Computed values

MgZn4Te5 (space group I-4m2, No. 119), Cd_Zn center (site 1 of 2), 1 in 12 by SOGGA (remark: doubtful: it includes the strain energy of another functional's geometry) => substitution energy E_sub 0.06 eV
GaAlPSb (space group Pm, No. 6), Se_Sb center (site 2 of 2), 1 in 8 by PBEsol => substitution energy E_sub -0.23 eV